{"formula": "zircon-type yttrium vanadate", "case": "Re substituting for Y, 1 of 8 replaced", "xc": "LDA+U", "total spin moment per cell [μ_B]": 4, "largest atomic spin magnetic moment [μ_B]": 1.957}
{"formula": "ordered Cd0.5Zn0.5S0.75Te0.25", "sg": "No. 156", "case": "P substituting for Te (next to 1 Cd and 3 Zn), 1 of 6 replaced", "xc": "r2SCAN+D4", "remark": "doubtful", "total spin moment per cell [μ_B]": 0.328, "largest atomic spin magnetic moment [μ_B]": 0.070}
{"formula": "Mg3HgSe4", "sg": "Pmn21", "case": "Bi substituting for Hg, 1 in 4", "xc": "PBEsol", "total spin moment per cell [μ_B]": 0.926, "largest atomic spin magnetic moment [μ_B]": 0.179}
{"formula": "VSnS2Se2", "sg": "P-3m1", "case": "In substituting for Sn, 1 in 4", "xc": "HSE03", "remark": "doubtful: the run may have ended in a false, metastable or unconverged electronic or spin state", "total spin moment per cell [μ_B]": 3.862, "largest atomic spin magnetic moment [μ_B]": 1.664}
{"formula": "disilicon dinitride oxide (Si2N2O)", "sg": "No. 36", "case": "Sb substituting for O, 8.33% Sb substitution", "xc": "PBEsol", "total spin moment per cell [μ_B]": 1, "largest atomic spin magnetic moment [μ_B]": 0.290}
{"formula": "ferric fluoride (FeF3)", "sg": "No. 141", "case": "Mn substituting for Fe, 1 of 8 replaced", "xc": "r2SCAN+rVV10", "total spin moment per cell [μ_B]": 1, "largest atomic spin magnetic moment [μ_B]": 4.150}
{"formula": "K4Na2AsBi", "sg": "No. 187", "case": "S substituting for As, 1 of 4 replaced", "xc": "r²SCAN", "remark": "doubtful", "total spin moment per cell [μ_B]": 0.500, "largest atomic spin magnetic moment [μ_B]": 0.012}
{"formula": "MoKCs2F6", "sg": "No. 225", "case": "Ra substituting for Cs, 1 of 6 replaced", "xc": "HSE06", "total spin moment per cell [μ_B]": 8, "largest atomic spin magnetic moment [μ_B]": 1.982}
{"formula": "TaCaNO2", "sg": "No. 140", "case": "Mo substituting for Ta, 1 of 8 replaced", "xc": "r²SCAN", "total spin moment per cell [μ_B]": 1}
{"formula": "thortveitite-type scandium digermanate", "case": "Ag substituting for Ge, 1 of 6 replaced", "xc": "WC", "total spin moment per cell [μ_B]": 1, "largest atomic spin magnetic moment [μ_B]": 0.519}
{"formula": "GaRhSe3", "case": "Zn substituting for Ga in a sheet, 1 of 4 replaced", "xc": "vdW-DF2", "remark": "doubtful: a missing or small moment may come from starting with too little spin, or none", "total spin moment per cell [μ_B]": 0.000, "largest atomic spin magnetic moment [μ_B]": 0.000}
{"formula": "MnBa2O3", "sg": "No. 15", "case": "Sr substituting for Ba (site 2 of 2), 1 of 8 replaced", "xc": "PBEsol", "remark": "not the ground state", "total spin moment per cell [μ_B]": 20, "largest atomic spin magnetic moment [μ_B]": 3.796}